+1%-strained Re(1 ML)/W(110) surface with adsorbed oxygen | PET-MAD (a learned potential) | O adsorption energy at 1/4 ML: -4.19 eV | O adsorption energy from 1/4 to 1/2 ML: -4.12 eV | O adsorption energy from 1/2 to 1 ML: -3.59 eV | upright O vibration at 1/4 ML: 468 cm⁻¹
a Σ27(115) grain boundary in Rh with F for its roomy atom and F for its tight atom | LDA (CP2K, unrelaxed, minimal basis) | specific resistance: 0.5623 fΩ m²
substitutional In on Ge site 3 (2 Ni and 3 Ge neighbors) in layer 1 of the a-Ni₀.₅₀Ge₀.₅₀/Ge interface (sample 4) | PET-MAD (a learned potential, unrelaxed) | segregation energy from the bulk: -0.155 eV
AlCl + H₃Si–OH insertion reaction | ωB97M-V (PySCF, def2-TZVPD) | binding energy of the complex: 30.02 kJ/mol | insertion barrier: 46.82 kJ/mol | reaction energy: -106.87 kJ/mol
Cu Σ5(210) GB + 2 C_i (sites 1, 2) in a ×3 cell | r²SCAN (CP2K, on a learned potential's structure) | specific resistance: 0.5423 fΩ m²
a-SiO₂ (model C, ε = +2.0%) with O hopping via Ge-BH-Si⁴⁺ across site 46 (Ge substituting for Si⁴⁺, BH for O, θ(Si-O-Si) = 162°) | hybrid DFT (HSE06) (remark: the structure didn't stay intact) | formation energy relative to the atom in crystalline Si: 0.274 eV | energy change in the hop: -1.61 eV
O/Ag(111) (ε = +6.5%) | the mean of r²SCAN and BEEF-vdW | O adsorption energy at 1/4 ML: -0.73 eV | change in work function at 1/4 ML: 1 eV | energy of swapping the top two layers under oxygen: 0.00 eV/atom
As for Si in the film (site 1, with 2 Ge and 2 Si as neighbours) at a contact of amorphous Ti0.50(Si,Ge)0.50 on Si0.5Ge0.5, sample 11 | PET-MAD (a learned potential, unrelaxed) | segregation energy from the bulk: -0.624 eV